Crystal  Symmetry  Case  Functional  Result  observed
10H-silicon carbide  #156  +2.4% [1-100] uniaxial strain  r²SCAN  mean transverse strain ε_trans -0.301 %  -
BaSr2Ti3O9  P4/mmm  +1.5% uniaxial strain along [110]  PET-OMat-S (machine-learned potential)  cell volume per atom 12.6 Å^3/atom  -
HgNiF3  #221  FM state  HSE  calculated band-gap energy 0.00 eV  -
palladium  -  -  LAK  DOS within ~0.2 eV of E_F 2.193 states/eV per atom; ⟨v_F⟩ 2.591 10⁵ m/s; free-carrier plasma energy averaged over all directions 6.546 eV; ρ × λ (directional average) 5.219 10⁻¹⁶ Ω m²  plasma energy 6.5 eV (crystalline, Drude range up to 0.16 eV, damping 0.16 eV, optical)